Computed values

When a Ga atom (bonded to 5 O; to 4 O without the defect; 3.85 Å from the defect) at an O vacancy holding one H (charge -1; as H on metal; the missing O was bonded to 1 In, 1 Ga and 1 Zn; nearest metals Zn at 1.6 Å, In at 2.0 Å, Ga at 2.5 Å, Zn at 3.1 Å and Zn at 3.5 Å) in a-InGaZnO4 obtained at a quenching rate of 270 K ps⁻¹ is calculated with DFT-r2SCAN (remark: such values missed their lab check; a learned potential made the glass; it may ionize in a larger cell; metals trap two of the electrons, and in HSE06 such forms are almost never as stable as charge +1; includes a lasting rearrangement of the glass; the sign means little, as η is near 1), the ⁷¹Ga quadrupole coupling C_Q (eQV_zz/h) is -16.5 MHz and the quadrupolar asymmetry is 1.